{"formula": "gaseous dmp", "case": "name: 3-dimethylaminopropyl radical", "xc": "binary-encounter-Bethe (BEB) theory on Hartree-Fock orbitals with an ωB97M-V threshold", "peak total electron-impact ionization cross section [Å²]": 15.4}
{"formula": "gaseous Mg(NH2)(OtBu)", "case": "name: amido(tert-butoxo)magnesium", "xc": "binary-encounter-Bethe (BEB) theory on Hartree-Fock orbitals with an ωB97M-V threshold", "remark": "not checked against measurements", "peak total electron-impact ionization cross section [Å²]": 17.4, "electron energy at the peak of the ionization cross section [eV]": 76}
{"formula": "gaseous TaCl4(NMe2)", "case": "name: tetrachloro(dimethylamido)tantalum", "xc": "binary-encounter-Bethe (BEB) theory on Hartree-Fock orbitals with an ωB97M-V threshold", "remark": "not checked against measurements; Hartree-Fock's electronic state may differ from DFT's", "peak total electron-impact ionization cross section [Å²]": 22.8, "electron energy at the peak of the ionization cross section [eV]": 74}
{"formula": "gaseous Te(SMe)2", "case": "name: bis(methanethiolato)tellurium", "xc": "binary-encounter-Bethe (BEB) theory on Hartree-Fock orbitals with an ωB97M-V threshold", "remark": "not checked against measurements", "peak total electron-impact ionization cross section [Å²]": 18.3, "electron energy at the peak of the ionization cross section [eV]": 62}
{"formula": "gaseous InMe2(OtBu)", "case": "name: (tert-butoxo)dimethylindium", "xc": "binary-encounter-Bethe (BEB) theory on Hartree-Fock orbitals with an ωB97M-V threshold", "remark": "not checked against measurements", "peak total electron-impact ionization cross section [Å²]": 22.0, "electron energy at the peak of the ionization cross section [eV]": 78}
{"formula": "gaseous Ru(CO)4(PH3)", "case": "name: tetracarbonyl(phosphine)ruthenium", "xc": "binary-encounter-Bethe (BEB) theory on Hartree-Fock orbitals with an ωB97M-V threshold", "remark": "not checked against measurements; Hartree-Fock's electronic state may differ from DFT's", "peak total electron-impact ionization cross section [Å²]": 19.3, "electron energy at the peak of the ionization cross section [eV]": 86}
{"formula": "gaseous IrFCl3", "case": "name: trichlorofluoroiridium", "xc": "binary-encounter-Bethe (BEB) theory on Hartree-Fock orbitals with an ωB97M-V threshold", "remark": "not checked against measurements; its ionization threshold is unsure; Hartree-Fock's electronic state may differ from DFT's", "peak total electron-impact ionization cross section [Å²]": 13.4, "electron energy at the peak of the ionization cross section [eV]": 82}
{"formula": "gaseous Sn(vinyl)3", "case": "name: trivinyltin", "xc": "binary-encounter-Bethe (BEB) theory on Hartree-Fock orbitals with an ωB97M-V threshold", "remark": "not checked against measurements", "peak total electron-impact ionization cross section [Å²]": 18.8, "electron energy at the peak of the ionization cross section [eV]": 67}
{"formula": "gaseous OsBr4", "case": "name: osmium tetrabromide", "xc": "binary-encounter-Bethe (BEB) theory on Hartree-Fock orbitals with an ωB97M-V threshold", "remark": "not checked against measurements; Hartree-Fock's electronic state may differ from DFT's; a ground state's spin is unsure", "peak total electron-impact ionization cross section [Å²]": 20.0, "electron energy at the peak of the ionization cross section [eV]": 65}
{"formula": "gaseous c-C4H2F6", "case": "name: 1,1,2,2,3,3-hexafluorocyclobutane", "xc": "binary-encounter-Bethe (BEB) theory on Hartree-Fock orbitals with an ωB97M-V threshold", "remark": "its ionization threshold is unsure", "peak total electron-impact ionization cross section [Å²]": 11.5}
{"formula": "gaseous Ge(OH)3", "case": "name: trihydroxogermanium", "xc": "binary-encounter-Bethe (BEB) theory on Hartree-Fock orbitals with an ωB97M-V threshold", "remark": "not checked against measurements", "peak total electron-impact ionization cross section [Å²]": 7.94, "electron energy at the peak of the ionization cross section [eV]": 90}
{"formula": "gaseous Pt(PF3)", "case": "name: (trifluorophosphine)platinum", "xc": "binary-encounter-Bethe (BEB) theory on Hartree-Fock orbitals with an ωB97M-V threshold", "remark": "not checked against measurements; its ionization threshold is unsure; Hartree-Fock's electronic state may differ from DFT's", "peak total electron-impact ionization cross section [Å²]": 11.6, "electron energy at the peak of the ionization cross section [eV]": 91}
{"formula": "gaseous Se2", "case": "name: diselenium", "xc": "binary-encounter-Bethe (BEB) theory on Hartree-Fock orbitals with an ωB97M-V threshold", "remark": "not checked against measurements", "peak total electron-impact ionization cross section [Å²]": 8.63, "electron energy at the peak of the ionization cross section [eV]": 54}
{"formula": "gaseous AlMe2(OSiMe3)", "case": "name: dimethyl(trimethylsiloxo)aluminium", "xc": "binary-encounter-Bethe (BEB) theory on Hartree-Fock orbitals with an ωB97M-V threshold", "remark": "not checked against measurements", "peak total electron-impact ionization cross section [Å²]": 21.7, "electron energy at the peak of the ionization cross section [eV]": 73}
{"formula": "gaseous PCl2Br", "case": "name: bromodichlorophosphine", "xc": "binary-encounter-Bethe (BEB) theory on Hartree-Fock orbitals with an ωB97M-V threshold", "remark": "not checked against measurements", "peak total electron-impact ionization cross section [Å²]": 12.8, "electron energy at the peak of the ionization cross section [eV]": 68}
{"formula": "gaseous SbCl3(NH3)", "case": "name: amminetrichloroantimony", "xc": "binary-encounter-Bethe (BEB) theory on Hartree-Fock orbitals with an ωB97M-V threshold", "remark": "not checked against measurements", "peak total electron-impact ionization cross section [Å²]": 16.4, "electron energy at the peak of the ionization cross section [eV]": 68}